DFT results

amorphous InGaO_x (In/Ga = 1/2), O atom (neighbours Ga at 1.87 Å (which has 4 O), In at 2.06 Å (7 O), In at 2.18 Å (6 O); 3.84 Å from the defect) at an O vacancy (charge 0; the missing O was bonded to 1 In and 2 Ga; nearest metals Ga at 1.5 Å, In at 1.5 Å, Ga at 2.5 Å, Ga at 3.3 Å and In at 3.4 Å), 1 eV broadening, energy scale calibrated to ZnO's measured peak; r2SCAN with a full core hole (remark: not checked against measurements; a learned potential made the glass); peak absorption cross section at the oxygen K edge (1st peak out of 2): 1.18 Mb; σ_peak (O K-edge, 2nd of 2 peaks): 0.87 Mb
amorphous InGaO_x (In/Ga = 3/1), O atom (neighbours In at 2.12 Å (which has 5 O), In at 2.15 Å (5 O), In at 2.21 Å (5 O), In at 2.58 Å (7 O)), defect-free, quenched sample 5, 1 eV broadening, energy scale calibrated to ZnO's measured peak; r2SCAN with a full core hole (remark: not checked against measurements; a learned potential made the glass); peak absorption cross section at the oxygen K edge (1st peak out of 4): 1.01 Mb; σ_peak (O K-edge, 2nd of 4 peaks): 0.85 Mb; O K-edge absorption cross section at the 3rd of 4 peaks: 0.46 Mb; maximum cross-section of the 4th of 4 peaks in the O K-edge absorption spectrum: 0.44 Mb
amorphous In-Ga-Zn oxide (In:Ga:Zn = 1:1:2), O atom (of a hydroxyl; neighbours Zn at 2.09 Å (which has 4 O), In at 2.16 Å (6 O), In at 2.32 Å (5 O); H at 0.995 Å; 1.0 Å from the defect) at interstitial H (charge +1; as a hydroxyl; nearest metals Zn at 2.5 Å, Zn at 2.5 Å, In at 2.7 Å, In at 2.7 Å and In at 2.7 Å), 1 eV broadening, energy scale calibrated to ZnO's measured peak; LAK with a full core hole on r2SCAN geometries (remark: not checked against measurements; a learned potential made the glass; includes a lasting rearrangement of the glass); X-ray absorption cross section at the single peak of the oxygen K edge: 1.42 Mb
a-InGaZnO (In:Ga:Zn = 5:1:6), O atom (neighbours Zn at 2.19 Å (which has 6 O), In at 2.19 Å (6 O), In at 2.22 Å (6 O), In at 2.27 Å (6 O)), defect-free, quenched sample 7, 1 eV broadening, energy scale calibrated to ZnO's measured peak; r2SCAN with half a core hole (remark: not checked against measurements; a learned potential made the glass); peak absorption cross section at the oxygen K edge (1st peak out of 2): 1.09 Mb; σ_peak (O K-edge, 2nd of 2 peaks): 1.09 Mb
amorphous InZnO_x (In/Zn = 2/1), O atom (neighbours Zn at 1.96 Å (which has 4 O), In at 2.18 Å (5 O), In at 2.19 Å (6 O), In at 2.20 Å (5 O); 2.42 Å from the defect) at an O vacancy (charge +2; the missing O was bonded to 2 In and 2 Zn; nearest metals Zn at 2.1 Å, In at 2.4 Å, Zn at 2.5 Å, In at 2.7 Å and In at 3.2 Å), 1 eV broadening, energy scale calibrated to ZnO's measured peak; LAK with a full core hole on r2SCAN geometries (remark: not checked against measurements; a learned potential made the glass); peak absorption cross section at the oxygen K edge (1st peak out of 4): 0.83 Mb; σ_peak (O K-edge, 2nd of 4 peaks): 0.76 Mb; O K-edge absorption cross section at the 3rd of 4 peaks: 0.81 Mb; maximum cross-section of the 4th of 4 peaks in the O K-edge absorption spectrum: 0.47 Mb
a-InGaZnO (In:Ga:Zn = 1:4:1), O atom (neighbours Ga at 1.92 Å (which has 6 O), Ga at 2.04 Å (5 O), In at 2.12 Å (6 O), In at 2.28 Å (6 O)), defect-free, quenched sample 8, 1 eV broadening, energy scale calibrated to ZnO's measured peak; r2SCAN with a full core hole (remark: not checked against measurements; a learned potential made the glass); peak absorption cross section at the oxygen K edge (1st peak out of 3): 1.24 Mb; σ_peak (O K-edge, 2nd of 3 peaks): 0.93 Mb; O K-edge absorption cross section at the 3rd of 3 peaks: 1.05 Mb
amorphous In-Ga-Zn oxide (In:Ga:Zn = 2:1:2), O atom (neighbours Ga at 1.88 Å (which has 4 O), Zn at 1.92 Å (3 O), In at 2.06 Å (4 O); 2.83 Å from the defect) at an O vacancy (charge +2; the missing O was bonded to 2 In and 1 Zn; nearest metals In at 2.2 Å, In at 2.3 Å, Zn at 2.5 Å, Zn at 2.9 Å and Ga at 3.5 Å), 1 eV broadening, energy scale calibrated to ZnO's measured peak; r2SCAN with half a core hole (remark: not checked against measurements; a learned potential made the glass); peak absorption cross section at the oxygen K edge (1st peak out of 2): 1.20 Mb; σ_peak (O K-edge, 2nd of 2 peaks): 0.43 Mb
a-InGaZnO (In:Ga:Zn = 10:1:1), O atom (neighbours In at 2.00 Å (which has 5 O), In at 2.09 Å (5 O), In at 2.12 Å (6 O)), defect-free, quenched sample 7, 1 eV broadening, energy scale calibrated to ZnO's measured peak; r2SCAN with half a core hole (remark: not checked against measurements; a learned potential made the glass); peak absorption cross section at the oxygen K edge (1st peak out of 4): 1.14 Mb; σ_peak (O K-edge, 2nd of 4 peaks): 0.76 Mb; O K-edge absorption cross section at the 3rd of 4 peaks: 0.63 Mb; maximum cross-section of the 4th of 4 peaks in the O K-edge absorption spectrum: 0.57 Mb
amorphous InZnO_x (In/Zn = 1/3), O atom (neighbours In at 2.03 Å (which has 6 O), In at 2.07 Å (5 O), In at 2.10 Å (6 O)), defect-free, quenched sample 7, 1 eV broadening, energy scale calibrated to ZnO's measured peak; r2SCAN with a full core hole (remark: not checked against measurements; a learned potential made the glass); peak absorption cross section at the oxygen K edge (1st peak out of 4): 0.77 Mb; σ_peak (O K-edge, 2nd of 4 peaks): 1.00 Mb; O K-edge absorption cross section at the 3rd of 4 peaks: 0.35 Mb; maximum cross-section of the 4th of 4 peaks in the O K-edge absorption spectrum: 0.37 Mb
amorphous Ga-Zn oxide (Ga:Zn = 1:5), O atom (neighbours Zn at 1.82 Å (which has 3 O), Zn at 1.98 Å (4 O), Zn at 2.03 Å (4 O), Zn at 2.03 Å (4 O); 3.03 Å from the defect) at an O vacancy (charge +2; the missing O was bonded to 5 Zn; nearest metals Zn at 2.3 Å, Zn at 2.3 Å, Zn at 2.4 Å, Zn at 2.6 Å and Zn at 2.7 Å), 1 eV broadening, energy scale calibrated to ZnO's measured peak; LAK with a full core hole on r2SCAN geometries (remark: not checked against measurements; a learned potential made the glass; includes a lasting rearrangement of the glass); peak absorption cross section at the oxygen K edge (1st peak out of 4): 0.96 Mb; σ_peak (O K-edge, 2nd of 4 peaks): 0.84 Mb; O K-edge absorption cross section at the 3rd of 4 peaks: 0.49 Mb; maximum cross-section of the 4th of 4 peaks in the O K-edge absorption spectrum: 0.54 Mb
amorphous Ga-Zn oxide (Ga:Zn = 5:1), O atom (of a hydroxyl; neighbours Ga at 1.84 Å (which has 4 O), Zn at 2.08 Å (4 O); H at 0.981 Å; 0.98 Å from the defect) at interstitial H (charge +1; as a hydroxyl; nearest metals Ga at 2.4 Å, Zn at 2.5 Å, Ga at 3.0 Å, Ga at 3.1 Å and Ga at 3.2 Å), 1 eV broadening, energy scale calibrated to ZnO's measured peak; r2SCAN with a full core hole (remark: not checked against measurements; a learned potential made the glass); peak absorption cross section at the oxygen K edge (1st peak out of 2): 1.56 Mb; σ_peak (O K-edge, 2nd of 2 peaks): 0.57 Mb
amorphous GaZnO_x (Ga/Zn = 1/1), O atom (neighbours Ga at 1.92 Å (which has 4 O), Zn at 2.00 Å (4 O), Zn at 2.01 Å (4 O), Zn at 2.15 Å (4 O); 3.04 Å from the defect) at an O vacancy (charge 0; the missing O was bonded to 2 Ga and 1 Zn; nearest metals Ga at 1.7 Å, Zn at 1.9 Å, Ga at 2.9 Å, Ga at 3.0 Å and Ga at 3.6 Å), 1 eV broadening, energy scale calibrated to ZnO's measured peak; r2SCAN with a full core hole (remark: not checked against measurements; a learned potential made the glass; includes a lasting rearrangement of the glass); peak absorption cross section at the oxygen K edge (1st peak out of 3): 1.22 Mb; σ_peak (O K-edge, 2nd of 3 peaks): 1.15 Mb; O K-edge absorption cross section at the 3rd of 3 peaks: 0.45 Mb
amorphous Ga2O3, O atom (neighbours Ga at 1.82 Å (which has 4 O), Ga at 1.91 Å (4 O), Ga at 2.00 Å (5 O)), defect-free, quenched sample 5, 1 eV broadening, energy scale calibrated to ZnO's measured peak; LAK with a full core hole on r2SCAN geometries (remark: not checked against measurements; a learned potential made the glass); peak absorption cross section at the oxygen K edge (1st peak out of 3): 1.13 Mb; σ_peak (O K-edge, 2nd of 3 peaks): 0.92 Mb; O K-edge absorption cross section at the 3rd of 3 peaks: 0.57 Mb
amorphous InZnO_x (In/Zn = 1/5), O atom (neighbours Zn at 1.92 Å (which has 4 O), Zn at 1.99 Å (5 O), Zn at 2.09 Å (5 O), Zn at 2.12 Å (5 O)), defect-free, quenched sample 1, 1 eV broadening, energy scale calibrated to ZnO's measured peak; r2SCAN with half a core hole (remark: not checked against measurements; a learned potential made the glass); peak absorption cross section at the oxygen K edge (1st peak out of 3): 1.09 Mb; σ_peak (O K-edge, 2nd of 3 peaks): 1.11 Mb; O K-edge absorption cross section at the 3rd of 3 peaks: 0.49 Mb
a-InGaZnO (In:Ga:Zn = 3:1:1), O atom (neighbours Zn at 1.96 Å (which has 4 O), In at 2.13 Å (6 O), In at 2.13 Å (6 O), In at 2.18 Å (6 O)), defect-free, quenched sample 6, 1 eV broadening, energy scale calibrated to ZnO's measured peak; LAK with a full core hole on r2SCAN geometries (remark: not checked against measurements; a learned potential made the glass); peak absorption cross section at the oxygen K edge (1st peak out of 2): 0.88 Mb; σ_peak (O K-edge, 2nd of 2 peaks): 0.97 Mb
amorphous phase of InGaZnO4 (3 K/ps quench), O atom (neighbours Ga at 1.82 Å (which has 4 O), Zn at 2.03 Å (4 O), In at 2.10 Å (6 O)), defect-free, quenched sample 5, 1 eV broadening, energy scale calibrated to ZnO's measured peak; r2SCAN with a full core hole (remark: not checked against measurements; a learned potential made the glass); peak absorption cross section at the oxygen K edge (1st peak out of 2): 1.09 Mb; σ_peak (O K-edge, 2nd of 2 peaks): 0.84 Mb
a-InGaZnO (In:Ga:Zn = 4:1:1), O atom (of a hydroxyl; neighbours Ga at 2.12 Å (which has 5 O), In at 2.19 Å (6 O), In at 2.29 Å (6 O); H at 0.986 Å; 0.99 Å from the defect) at interstitial H (charge +1; as a hydroxyl; nearest metals Ga at 2.7 Å, Ga at 2.7 Å, In at 2.8 Å, In at 2.8 Å and In at 3.0 Å), 1 eV broadening, energy scale calibrated to ZnO's measured peak; r2SCAN with a full core hole (remark: not checked against measurements; a learned potential made the glass); peak absorption cross section at the oxygen K edge (1st peak out of 2): 0.79 Mb; σ_peak (O K-edge, 2nd of 2 peaks): 1.26 Mb
amorphous In-Ga-Zn oxide (In:Ga:Zn = 4:2:3), O atom (neighbours In at 2.11 Å (which has 5 O), In at 2.11 Å (5 O), In at 2.12 Å (5 O); 2.59 Å from the defect) at an O vacancy (charge +2; the missing O was bonded to 4 In; nearest metals In at 2.3 Å, In at 2.5 Å, In at 2.6 Å, Zn at 3.2 Å and In at 3.4 Å), 1 eV broadening, energy scale calibrated to ZnO's measured peak; LAK with a full core hole on r2SCAN geometries (remark: not checked against measurements; a learned potential made the glass); peak absorption cross section at the oxygen K edge (1st peak out of 3): 1.10 Mb; σ_peak (O K-edge, 2nd of 3 peaks): 0.79 Mb; O K-edge absorption cross section at the 3rd of 3 peaks: 0.66 Mb
a-InGaZnO (In:Ga:Zn = 2:3:1), O atom (of a hydroxyl; neighbours Zn at 1.97 Å (which has 4 O), In at 2.14 Å (5 O), In at 2.55 Å (6 O); H at 0.974 Å; 0.97 Å from the defect) at interstitial H (charge +1; as a hydroxyl; nearest metals Zn at 2.3 Å, Ga at 2.6 Å, In at 2.6 Å, In at 2.7 Å and Ga at 2.9 Å), 1 eV broadening, energy scale calibrated to ZnO's measured peak; LAK with a full core hole on r2SCAN geometries (remark: not checked against measurements; a learned potential made the glass); peak absorption cross section at the oxygen K edge (1st peak out of 4): 1.09 Mb; σ_peak (O K-edge, 2nd of 4 peaks): 1.15 Mb; O K-edge absorption cross section at the 3rd of 4 peaks: 0.50 Mb; maximum cross-section of the 4th of 4 peaks in the O K-edge absorption spectrum: 0.48 Mb
amorphous GaZnO_x (Ga/Zn = 2/1), O atom (neighbours Ga at 1.79 Å (which has 4 O), Zn at 1.90 Å (4 O), Ga at 1.96 Å (5 O)), defect-free, quenched sample 1, 1 eV broadening, energy scale calibrated to ZnO's measured peak; LAK with a full core hole on r2SCAN geometries (remark: not checked against measurements; a learned potential made the glass); peak absorption cross section at the oxygen K edge (1st peak out of 4): 0.99 Mb; σ_peak (O K-edge, 2nd of 4 peaks): 0.76 Mb; O K-edge absorption cross section at the 3rd of 4 peaks: 0.80 Mb; maximum cross-section of the 4th of 4 peaks in the O K-edge absorption spectrum: 0.59 Mb
a-InGaZnO (In:Ga:Zn = 2:1:3), O atom (neighbours Ga at 1.86 Å (which has 4 O), Zn at 1.99 Å (4 O), Zn at 2.09 Å (4 O), In at 2.18 Å (6 O)), defect-free, quenched sample 7, 1 eV broadening, energy scale calibrated to ZnO's measured peak; r2SCAN with a full core hole (remark: not checked against measurements; a learned potential made the glass); X-ray absorption cross section at the single peak of the oxygen K edge: 1.38 Mb
amorphous InZnO_x (In/Zn = 5/1), O atom (neighbours In at 2.22 Å (which has 6 O), In at 2.22 Å (5 O), In at 2.25 Å (6 O), In at 2.29 Å (5 O); 2.43 Å from the defect) at an O vacancy (charge +2; the missing O was bonded to 3 In; nearest metals In at 2.3 Å, In at 2.4 Å, In at 2.4 Å, In at 3.2 Å and In at 3.5 Å), 1 eV broadening, energy scale calibrated to ZnO's measured peak; r2SCAN with a full core hole (remark: not checked against measurements; a learned potential made the glass); peak absorption cross section at the oxygen K edge (1st peak out of 3): 1.28 Mb; σ_peak (O K-edge, 2nd of 3 peaks): 0.61 Mb; O K-edge absorption cross section at the 3rd of 3 peaks: 0.65 Mb
amorphous In-Ga oxide (In:Ga = 2:1), O atom (neighbours Ga at 1.82 Å (which has 4 O), In at 2.07 Å (6 O), In at 2.19 Å (5 O)), defect-free, quenched sample 4, rearranged to a lower form, 1 eV broadening, energy scale calibrated to ZnO's measured peak; r2SCAN with a full core hole (remark: not checked against measurements; a learned potential made the glass); peak absorption cross section at the oxygen K edge (1st peak out of 4): 1.24 Mb; σ_peak (O K-edge, 2nd of 4 peaks): 0.74 Mb; O K-edge absorption cross section at the 3rd of 4 peaks: 0.74 Mb; maximum cross-section of the 4th of 4 peaks in the O K-edge absorption spectrum: 0.46 Mb
amorphous In-Ga-Zn oxide (In:Ga:Zn = 1:1:4), O atom (neighbours Zn at 1.89 Å (which has 4 O), Zn at 1.94 Å (4 O), Zn at 1.95 Å (4 O)), defect-free, quenched sample 6, 1 eV broadening, energy scale calibrated to ZnO's measured peak; LAK with a full core hole on r2SCAN geometries (remark: not checked against measurements; a learned potential made the glass); peak absorption cross section at the oxygen K edge (1st peak out of 4): 1.03 Mb; σ_peak (O K-edge, 2nd of 4 peaks): 0.75 Mb; O K-edge absorption cross section at the 3rd of 4 peaks: 0.49 Mb; maximum cross-section of the 4th of 4 peaks in the O K-edge absorption spectrum: 0.45 Mb